DFT results

Task: estimate the r2SCAN ΔSCF on r2SCAN+rVV10 geometries result for a Zn atom (in C2H5Zn; bonded to C, and to 2 O of the surface) of reacted ZnEt2 (split into C2H5Zn (on O) and C2H5 (on Zn)) on hydroxylated wurtzite ZnO(0001), with 5.6 bridging OH per nm² (coverage 0.92 per nm²) (remark: its lab check passed, but had no case like this; the slab has an unscreened polarization field; the slab's own field lowers the top's lines by roughly 0.2 eV against the substrate's; its calibration, in a metal, may not carry over; other products may be lower).
Answer: E_B(Zn 2p3/2) (adsorbate-free surface E_vac = 0, calibrated to one experimental line) 1024.80 eV